* gallium nitride (GaN), In incorporated on the Ga sublattice complexed with Sn incorporated on the Ga sublattice, charge +1, atom: Sn with 4 N at 2.04 to 2.05 Å, part of the defect: r2SCAN ΔSCF (remark: such values missed their lab check, which had only other elements) Sn 3d XPS chemical shift vs. Sn on the Ga site (q = +1) -0.04 eV, initial-state term of ΔE_B(Sn 3d) (reference: Sn on the Ga site, defect charge +1) -0.05 eV, core-hole screening contribution to the Sn 3d binding-energy shift with respect to substitutional Sn_Ga with charge +1 0.01 eV